DFT results

Calculations on IrWO5 in I4mm with optB88-vdW+U (remark: doubtful: a missing or small moment may come from starting with too little spin, or none) yield a magnetic moment of 0.00 μB/atom.

With HISS, we obtain for Ba2CaNbO6 in C2/m (under uniaxial strain of -4.5% in the [100] direction) a calculated band gap of 0.00 eV.

Calculations on AlGa3SiO8 in Cm with LDA (remark: doubtful: it includes the strain energy of another functional's geometry) yield a formation energy of -2.66 eV/atom.

Calculations on Cd2InBiO6 in R3 with r2SCAN yield a hole mass (harmonic mean over directions) of 2.108 m_e.

With r²SCANh+SOC, we obtain for LaLi5F8 in I-4m2 a volume of 10.9 Å³/atom.

Calculations on InGaSbP in P4/nmm (on the lattice of InGaSbAs) with r2SCAN yield a mean distance to the nearest neighbour of 2.701 Å and a mean distance from the P site to its 10 nearest neighbours of 3.227 Å.

With r2SCAN, we obtain for Al2PAs in P-4m2 (external pressure of 4 GPa) (remark: without LO-TO splitting) a highest zone-center phonon of 444 cm-1.

With HSE06, we obtain for nickel disilicide in Fm-3m (under uniaxial strain of +2% in the [110] direction) a calculated band gap of 0.00 eV.